First-principles data

Formula; Symmetry; Case; Functional; Remark; Result
MgCu2; I4/mmm, #139; +3% [100] uniaxial strain, lateral dimensions fixed; WC; doubtful; elastic strain energy 3.215 meV atom⁻¹
low cristobalite (SiO2); -; +2% (100) biaxial strain; PBEsol; -; "elastic strain energy 0.751 meV atom⁻¹; average in-plane stress (tensile positive) 0.739 GPa"
YAlO3; R-3c, #167; +3.38% shear, axes [0001] and [1-100]; PET-OMat-S (machine-learned potential); -; "elastic strain energy 3.990 meV atom⁻¹; τ_shear 3.671 GPa"
alpha-WO3; P4/nmm, #129; under biaxial strain of +1.6% in the (001) plane, other dimensions fixed; LDA; -; "elastic strain energy 11.11 meV atom⁻¹; average in-plane stress (tensile positive) 8.898 GPa"
Cu; -; under biaxial strain of +1.6% in the (001) plane, other dimensions fixed; PBE; doubtful; elastic strain energy 5.373 meV atom⁻¹
CrMoC2; R-3m, #166; under biaxial strain of +2% in the (0001) plane, other dimensions fixed; MACE-MPA-0 (machine-learned potential); -; "elastic strain energy 14.21 meV atom⁻¹; average in-plane stress (tensile positive) 11.29 GPa"
AuCuPd; P2/m; +2.4% shear strain between [100] and [010]; PBE; doubtful: it includes the strain energy of another functional's geometry; elastic strain energy 2.496 meV atom⁻¹
FePTe3; -; sheet, +4% uniaxial strain in its plane, at right angles to a shortest lattice vector; PET-MAD-S 1.6 (machine-learned potential); -; "elastic strain energy 11.90 meV atom⁻¹; uniaxial membrane stress (negative in compression) 2.459 N/m"